First-principles data

Al6Se5S, freestanding sheet / DFT (PBEsol) / lattice constant a: 6.393 Å / mean distance to the nearest neighbour: 2.406 Å / height between the outermost atoms: 4.979 Å / shortest distance from S to its first shell of neighbours: 2.327 Å / longest distance from S to its first shell of neighbours: 2.327 Å